Simulation summary

We ran r²SCAN on Au4In3Sb (#25) and found that its DOS within ~0.4 eV of EF is 0.322 states/eV per atom.
When a neutral vacancy on the oxygen sublattice (V_O) (next to 1 In, 1 Ir and 1 Sc) in Sc2IrInO8 (#65) (simulation box of 24 atoms) is calculated with GGA-PBEsol, the DOS within ~0.4 eV of EF is 0.472 states/eV per atom.
When Pd2PtF9 (#150) is calculated with r²SCAN-L, the DOS within ~0.4 eV of EF is 0.473 states/eV per atom.
We ran HSE on a substitutional iron impurity at the vanadium site (Fe_V) (site 1 of 4) in ordered Zr0.25Ti0.75V2 (#156) (1 of 24 replaced) and found that its DOS within ~0.4 eV of EF is 0.979 states/eV per atom.
We ran r²SCAN on Nb3Ni (#223) and found that its DOS within ~0.4 eV of EF is 1.082 states/eV per atom, its polycrystalline shear modulus in the Voigt-Reuss-Hill approximation is 84.35 GPa, its Young's modulus E in the Hill approximation is 220.6 GPa, its elastic tensor component C11 is 362.5 GPa, its elastic tensor component C12 is 105.8 GPa and its elastic tensor component C44 is 63.28 GPa.
When a neutral W vacancy (site 3 of 3) in TaW5Mo2 (Pbam) (32-atom cell) is calculated with WC, the DOS within ~0.4 eV of EF is 0.527 states/eV per atom.
We ran HSE on Au6ZnGa (#12) (remark: doubtful) and found that its DOS within ~0.4 eV of EF is 0.213 states/eV per atom.
When a substitutional oxygen impurity at the nitrogen site (O_N) in Ba2IrGaN (#123) (12.5% O-doped) is calculated with r²SCAN (remark: doubtful: the cells may differ in a second way, such as a distortion that only some of them made, so their differences needn't come from the stated change), the DOS within ~0.4 eV of EF is 0.538 states/eV per atom.